First-principles data

With PBE+D3(BJ), we obtain for monoclinic Na₂Sb₂TeSe₃ (Pm) (biaxially strained by -2% in the (001) plane) a V/N of 26.2 Å³/atom.